Calculated properties

r²SCAN+rVV10 run on clean W(110) surface, reaction [Cl]* + Hf(NMe2)4 → NMe2* + [Cl]Hf(NMe2)3 (Hf(NMe2)4 = tetrakis(dimethylamido)hafnium) at a full inhibitor layer of dichlorodimethylsilane (bound by SiMe2Cl2 → SiC2H6* + 2 Cl*; 2.0 per nm²), 1.48 nm² of surface per supercell (remark: not checked against measurements; from a constrained structure, not a true saddle) finished: transition-state energy (relative to the separated reactants) = 0.01 eV, activation barrier (from the adsorbed state) = 0.87 eV
optB88-vdW//r²SCAN+rVV10 run on TiN(100) (clean surface), reaction HfCl4 → HfCl3* + Cl* at a full inhibitor layer of butanal (bound by butanal → C4H7O* + ½ H2; 5.6 per nm²), less one molecule per cell,, 1.78 nm² of surface per supercell (remark: not checked against measurements; from a constrained structure, not a true saddle; other bonds change too; the top may be a constrained point on the way into the layer) finished: transition-state energy (relative to the separated reactants) = 0.06 eV, shift of the transition-state energy by the inhibitor (inhibited less uninhibited surface, each at its best site) = 1.90 eV
HSE06-D3(BJ)//r²SCAN+rVV10 run on amorphous HfO2 with 6.7 OH per nm², reaction O-H* + GaMe3 → O-GaMe2* + CH4 (GaMe3 = trimethylgallium) at a full inhibitor layer of (dimethylamino)trimethylsilane (bound by SiMe3(NMe2) + H* → SiC3H9* + C2H7N; 2.5 per nm²), less one molecule per cell,, 1.19 nm² cell (remark: not checked against measurements; one patch of a glass that a learned potential made) finished: transition-state energy (relative to the separated reactants) = -0.77 eV, activation barrier (from the adsorbed state) = 0.39 eV, shift of the transition-state energy by the inhibitor (inhibited less uninhibited surface, each at its best site) = -0.18 eV, reaction energy (from the separated reactants to the adsorbed products) = -2.67 eV, reaction energy (from the separated reactants to the separated products) = -2.36 eV
optB88-vdW//r²SCAN+rVV10 run on bare Cu(111), reaction SiH2(NEt2)2 → C8H21N2Si* + H* (by C-H scission; SiH2(NEt2)2 = bis(diethylamino)silane) at a full inhibitor layer of aniline (bound by aniline → C6H6N* + ½ H2; 5.4 per nm²), 1.48 nm² cell (remark: not checked against measurements; a surface atom is drawn up, over an unknown barrier; from a constrained structure, not a true saddle) finished: transition-state energy (relative to the separated reactants) = 1.88 eV, activation barrier (from the adsorbed state) = 2.65 eV, shift of the transition-state energy by the inhibitor (inhibited less uninhibited surface, each at its best site) = 2.04 eV
ωB97M-V//r²SCAN+rVV10 run on amorphous SiO2 with 4.1 OH per nm², reaction O-[C3H9Si]* + Mn(iPr-amd)2 → O-Mn(iPr-amd)* + [C3H9Si]iPr-amd (Mn(iPr-amd)2 = bis(N,N'-diisopropylacetamidinato)manganese) at a full inhibitor layer of (dimethylamino)trimethylsilane (bound by SiMe3(NMe2) + H* → SiC3H9* + C2H7N; 2.8 per nm²), less one molecule per cell,, 1.45 nm² cell (remark: not checked against measurements; a higher saddle may lie on the way; an unconfirmed saddle; one patch of a glass that a learned potential made; the slab has a lower form) finished: transition-state energy (relative to the separated reactants) = 1.70 eV
optB88-vdW//r²SCAN+rVV10 run on clean Ru(0001) surface, reaction Al(iBu)3 → Al(iBu)2* + iBu* (Al(iBu)3 = triisobutylaluminium) at a full inhibitor layer of butanethiol (bound by BuSH → C4H9S* + ½ H2; 5.7 per nm²), 1.57 nm² of surface per supercell (remark: not checked against measurements; a surface atom is drawn up, over an unknown barrier; the top may be a constrained point on the way into the layer) finished: transition-state energy (relative to the separated reactants) = 6.38 eV